crystal & system & functional & remark & solute binding energy relative to a substitutional site in bulk Mo, negative if bound [eV] \\
\hline
Sn at the Σ13 (510)[001] symmetric tilt grain boundary in bcc Mo & substituting for Mo 1.6 Å from the boundary plane, one solute atom per 0.76 nm² & r2SCAN & this method missed its lab check & -0.33 \\